Computed values

According to HISS, ordered Si₀.₅Ge₀.₁₂₅Sn₀.₃₇₅ (No. 25) has an electronic DOS in a window of about ±0.4 eV centered on the Fermi energy of 0.010 states/eV per atom.
According to rev-vdW-DF2, a lead-on-arsenic substitution (Pb(As)) in Ba₂Pt₆GeAs (No. 166) (sublattice concentration 1/4) (remark: doubtful: it includes the strain energy of another functional's geometry) has a substitutional energy of 2.58 eV.
At the PET-OMat-S (machine-learned potential) level, a neutral Bi vacancy in BaMgBiH (P3m1) (32-atom cell, from the pure elements) shows a defect formation enthalpy ΔH_f of 2.43 eV.
At the DFT-r2SCAN level, Ag2Ga3Al6 (R-3m) shows an electronic DOS in a window of about ±0.4 eV centered on the Fermi energy of 0.331 states/eV per atom.
According to DFT-r2SCAN, a sheet of HfSbSe4 (C2/m) (4 layers) has a calculated band gap of 0.00 eV.
According to DFT (LDA), NaReF6 (Fm-3m) has an electronic DOS in a window of about ±0.2 eV centered on the Fermi energy of 0.961 states/eV per atom, a spin polarization near the Fermi level of 100 % and a largest on-site spin moment of 1.436 Bohr magnetons.
At the r2SCAN+rVV10 level, Mg₃BN₃ (No. 194) shows a calculated largest energy gap near the Fermi level of 1.824 eV and a calculated gap between the highest occupied and lowest unoccupied levels of 1.824 eV.
According to r2SCAN+rVV10, Ir₄Co₅ (No. 139) has an electronic DOS in a window of about ±0.2 eV centered on the Fermi energy of 1.089 states/eV per atom, a spin polarization near the Fermi level of -27.14 % and a largest on-site spin moment of 1.911 Bohr magnetons.